DFT results

Within PBE0-D3(BJ)/SMD//B3LYP-D4, H3O⁺-assisted cleavage of the Si–O bond by H3PO4 in water for the Si(OSiH3)2(OH)-OSiH3 cluster model of SiO2 (3 extra explicit H2O, [preassociated etchant] = 1 M, associative mechanism) (remark: this method missed its lab check; in ωB97M-V/SMD it lies below a neighboring minimum, so is no barrier from that side) is found to have a Gibbs energy of the third transition state relative to the separated reactants (Si-O breaks, 25 °C) of 63.9 kJ/mol.
aqueous-phase Si–N bond breaking by H3PO4 in silicon nitride modeled by the Si(NHSiH3)2F-NHSiH3 cluster (associative pathway, 3 additional explicit waters, etchant concentration 1 mol/L) was studied in r2SCAN-D4/SMD//B3LYP-D4 (remark: this method missed its lab check), where its Gibbs energy of the third transition state relative to the separated reactants (Si-N breaks, 25 °C) equals 3.4 kJ/mol and its Gibbs energy of the product complex relative to the separated reactants (25 °C) equals -38.2 kJ/mol.
Within ωB97M-V/C-PCM//B3LYP-D4, the aqueous cleavage of the Si-O bond of SiF3-OSiH3 (a cluster model of SiO2) by water (helped by F⁻) (3 further explicit waters, etchant at 1 mol/L, associative path) (remark: this method missed its lab check; in ωB97M-V/SMD it lies below a neighboring minimum, so is no barrier from that side) is found to have a Gibbs energy of the third transition state relative to the separated reactants (2 H transfers, 25 °C) of 2.1 kJ/mol and a Gibbs energy of the fifth transition state relative to the separated reactants (3 H transfers, 25 °C) of 27.0 kJ/mol.
Within LC-ωPBE-D3(BJ)/SMD//B3LYP-D4, the aqueous cleavage of the Sn-O bond of Sn(OH)3-OZn(OH)(H2O)2 (a cluster model of an oxide of In, Ga, Zn or Sn, such as IGZO or ITO) by HF with H3O⁺ (1 M pre-complexed etchant, +3 explicit H2O, new metal-ligand bond forms first) (remark: this method missed its lab check; in ωB97M-V/SMD it lies below a neighboring minimum, so is no barrier from that side; includes the metal's uptake of water; the metal may hold too few waters; forms with a further bridge, which can be much lower, were left out) is found to have a Gibbs energy of the third transition state relative to the separated reactants (Sn-O breaks, 25 °C) of -144.9 kJ/mol.
Si–N bond cleavage by aqueous NH2O⁻ in the silicon nitride cluster model Si(NH2)3-NHSiH3 (associative pathway, 3 additional explicit waters, etchant concentration 1 mol/L) was studied in ωB97M-V/SMD//B3LYP-D4 (remark: this method missed its lab check; in ωB97M-V/SMD it lies below a neighboring minimum, so is no barrier from that side), where its Gibbs energy of the third transition state relative to the separated reactants (Si-N breaks, 25 °C) equals 49.0 kJ/mol.
Within r2SCAN-D4/SMD//B3LYP-D4, Si–O bond cleavage in SiF3-OSi(OH)F2 (a cluster model of SiO2) by HF in aqueous solution (associative pathway, 3 additional explicit waters, etchant concentration 1 mol/L) (remark: this method missed its lab check; in ωB97M-V/SMD it lies below a neighboring minimum, so is no barrier from that side) is found to have a Gibbs energy of the third transition state relative to the separated reactants (H transfer, 25 °C) of -11.6 kJ/mol.
Within LC-ωPBE-D3(BJ)/SMD//B3LYP-D4, the Si-Si cleavage reaction between F⁻(aq) and the Si(OH)2F-SiH3 cluster model of silicon (associative pathway, 3 additional explicit waters, etchant concentration 1 mol/L) (remark: this method missed its lab check; in ωB97M-V/SMD it lies below a neighboring minimum, so is no barrier from that side) is found to have a Gibbs energy of the third transition state relative to the separated reactants (H transfer, 25 °C) of 49.2 kJ/mol.
Within ωB97M-V/SMD//B3LYP-D4, the aqueous cleavage of the Si-C bond of SiF3-CH3 (a cluster model of a low-k organosilicate) by acid hydrolysis with H3O⁺ (3 further explicit waters, etchant at 1 mol/L, associative path) (remark: this method missed its lab check; in ωB97M-V/SMD it lies below a neighboring minimum, so is no barrier from that side; probably too high, as the hydronium must stay beside the bond) is found to have a Gibbs energy of the third transition state relative to the separated reactants (Si-O breaks, 25 °C) of 93.6 kJ/mol.
Within ωB97M-V/SMD//B3LYP-D4, the Ge–N bond-breaking reaction of Ge(OH)3-NHGe(OH)3 (a cluster representing an oxidized germanium nitride surface) with F⁻ in water (associative pathway, 3 additional explicit waters, etchant concentration 1 mol/L) (remark: this method missed its lab check; in ωB97M-V/SMD it lies below a neighboring minimum, so is no barrier from that side) is found to have a Gibbs energy of the third transition state relative to the separated reactants (H transfer, 25 °C) of 26.6 kJ/mol.
the acetic acid-assisted cleavage of the Si-Si bond in the Si model cluster Si(SiH3)F2-SiH3 by HF in water (3 extra explicit H2O, [preassociated etchant] = 1 M, associative mechanism) was studied in LC-ωPBE-D3(BJ)/SMD//B3LYP-D4 (remark: this method missed its lab check; in ωB97M-V/SMD it lies below a neighboring minimum, so is no barrier from that side), where its Gibbs energy of the third transition state relative to the separated reactants (2 H transfers, 25 °C) equals 81.9 kJ/mol.
Within DLPNO-CCSD(T)/CBS//B3LYP-D4 plus ωB97M-V/SMD solvation, Si–N bond cleavage by aqueous OH⁻ in the silicon nitride cluster model Si(NHSiH3)2(OH)-NHSiH3 (associative pathway, 3 additional explicit waters, etchant concentration 1 mol/L) (remark: this method missed its lab check; in ωB97M-V/SMD it lies below a neighboring minimum, so is no barrier from that side) is found to have a Gibbs energy of the third transition state relative to the separated reactants (Si-N breaks, 25 °C) of 50.7 kJ/mol.
Within DLPNO-CCSD(T)/CBS//B3LYP-D4 plus ωB97M-V/SMD solvation, HF attack on SiH2(NH2)–NHSiH3 (molecular model of hydrogen-rich SiN_x or polysilazane) in water with cleavage of the Si–N bond (associative pathway, 3 additional explicit waters, etchant concentration 1 mol/L) (remark: this method missed its lab check; in ωB97M-V/SMD it lies below a neighboring minimum, so is no barrier from that side) is found to have a Gibbs energy of the third transition state relative to the separated reactants (Si-N breaks, 25 °C) of -42.4 kJ/mol.
the aqueous cleavage of the Si-N bond of SiH-NH at a corner of the cage Si4(NH)6, whose other corners bear H (a cluster model of silicon nitride) by F⁻ (3 further explicit waters, etchant at 1 mol/L, associative path) was studied in ωB97M-V/C-PCM//B3LYP-D4 (remark: this method missed its lab check; in ωB97M-V/SMD it lies below a neighboring minimum, so is no barrier from that side), where its Gibbs energy of the third transition state relative to the separated reactants (Si-N breaks, 25 °C) equals 37.4 kJ/mol.
the aqueous cleavage of the B-N bond of B(OH)2-NHBH2 (a cluster model of boron nitride) by HF2⁻ (associative pathway, 3 additional explicit waters, etchant concentration 1 mol/L) was studied in ωB97M-V/SMD//B3LYP-D4 (remark: this method missed its lab check; in ωB97M-V/SMD it lies below a neighboring minimum, so is no barrier from that side), where its Gibbs energy of the third transition state relative to the separated reactants (B-N breaks, 25 °C) equals 57.4 kJ/mol.
Within ωB97M-V/C-PCM//B3LYP-D4, Ge-H oxidation of GeF3-H by H2O2(aq) (3 more waters included explicitly, 1 mol dm⁻³ etchant, oxidation proceeds stepwise) (remark: this method missed its lab check; probably too high, as this functional overestimates saddles with a long O-O bond) is found to have a Gibbs energy of the third transition state relative to the separated reactants (H-O forms, Ge-H breaks and O-O breaks, 25 °C) of 103.4 kJ/mol.
Si–Ge bond cleavage in SiH(GeH3)(OH)-GeH3 (a cluster model of SiGe) by HF in aqueous solution (associative pathway, 3 additional explicit waters, etchant concentration 1 mol/L) was studied in ωB97M-V/SMD//B3LYP-D4 (remark: this method missed its lab check; in ωB97M-V/SMD it lies below a neighboring minimum, so is no barrier from that side), where its Gibbs energy of the third transition state relative to the separated reactants (2 H transfers, 25 °C) equals 52.0 kJ/mol.